An ordered monolayer of the phosphonic acid C6H2F5O3P (R-PO(OH)2 → RPO3H* + ½ H2, R = pentafluorophenyl) on (111) face of bare aluminum (molecules packed at 2.9 per nm², 1 to a cell) was studied in optB88-vdW on rev-vdW-DF2 geometries (remark: not checked against measurements; noisy by about 0.05 eV), where its WF of the uncoated surface equals 4.20 eV. ZnO (P63mc) with H on 1.39% of the O sites (5.9×10²⁰ cm⁻³) (periodic array of neutral dopants, at the undoped r2SCAN lattice, no spin-orbit coupling) was studied in TASK on r2SCAN geometries (remark: the same calculation in HSE06 missed its lab check), where its calculated band-gap change ΔEg for jellium electron doping of the pure host to the same carrier concentration equals -0.029 eV, its absorption-edge upshift ΔE (undoped host + jellium, same electron concentration n) equals 0.857 eV, its optical effective mass of the undoped host with the same number of electrons added in a jellium background equals 0.397 mₑ and its unscreened plasma energy Ep of the undoped host with an equal conduction-electron density on a uniform positive background equals 1.43 eV. A Si atom (in H7NSi3; bonded to 3 H and N) of reacted trisilylamine (split into H8NSi3 (on Hf and O) and H (on Hf)) on clean monoclinic HfO2(001) slab (adsorbed at a surface density of 0.95 × 10¹⁴ per cm²) was studied in r2SCAN ΔSCF on r2SCAN+rVV10 geometries (remark: its lab check passed, but had no case like this; the surface is metastable, as it has a lower form; other products may be lower), where its Si 2p3/2 core-level binding energy (CLBE, from the surface's pre-adsorption vacuum level, aligned to one measured peak) equals 106.37 eV. Within DFT-PBEsol, perovskite RbNbO3 (stress-free, space group Amm2, pseudocubic axes a ≤ b ≤ c) (remark: the same calculation in PBEsol on the r2SCAN+rVV10 structure missed its lab check; the perovskite cell is probably only metastable; one mode may be slightly unstable) is found to have an optical relative permittivity parallel to a of 5.93, a b-axis optical permittivity of 5.05 and an electronic (ion-clamped) permittivity along c of 5.05.